{"compound": "bare W(110) versus amorphous TiO2 with 4.1 OH per nm²", "system": "initial uptake of TiCl4 with no inhibitor, precursor at 10 Pa", "method": "transition-state theory on rev-vdW-DF2//r²SCAN+rVV10 (no better than guessing on published processes)", "remark": "this method missed its lab check on sticking probabilities; first steps on ideal surfaces, not a film's selectivity; one patch of a glass that a learned potential made; this approach missed its lab check on selectivity; uptake on TiO2 may be too high; uptake on W(110) may be too high", "log10 of the uptake rate ratio of W(110) to TiO₂ at 150 °C": 0.0, "log10 of the uptake rate ratio of W(110) to TiO₂ at 250 °C": 0.0, "log10 of the uptake rate ratio of W(110) to TiO₂ at 350 °C": 0.0}